Computed values

InGaZnO4 in the amorphous phase, O atom (neighbours Zn at 1.89 Å (which has 4 O), Ga at 1.97 Å (6 O), In at 2.19 Å (6 O), In at 2.34 Å (7 O); 2.52 Å from the defect) at interstitial H (charge 0; as H on metal; nearest metals Zn at 1.8 Å, Zn at 2.3 Å, In at 3.2 Å, Ga at 3.2 Å and In at 3.3 Å)
functional: r²SCAN
remark: a learned potential made the glass; the structure isn't a minimum in HSE06; this form is never the stable one in HSE06
local s spin magnetization inside the PAW sphere: 0.004 electrons
spin-up minus spin-down p occupancy of the atom's PAW sphere: 0.100 electrons